Simulation summary

| Formula | Space group | Theory | Remark | Result |
|---|---|---|---|---|
| TaCoAl5 | P4/mmm | GGA-PBEsol | - | lowest zone-center optical phonon frequency (negative if imaginary) 141.2 cm-1; phonon-limited basal-plane resistivity at room temperature 20.08 μΩ·cm; phonon resistivity ρ_ph parallel to c at room temperature 38.97 μΩ·cm; dimensionless electron–phonon coupling λ_el-ph 0.490; electronic mean free path at room temperature 6.170 nm |
| LaY3PSbBi2 | #6 | optB88-vdW | doubtful: it includes the strain energy of another functional's geometry | enthalpy of mixing ΔH_mix from the P2/m end members La4PSbBi2 and Y4PSbBi2 4.441 meV per atom |
| Zr2AlC | #12 | LAK | - | DOS near E_F (about ±0.4 eV) 0.327 states/eV per atom |
| Na2LiCe3S6 | #12 | HSE06 hybrid DFT | - | net magnetic moment μ 0.25 μB/atom |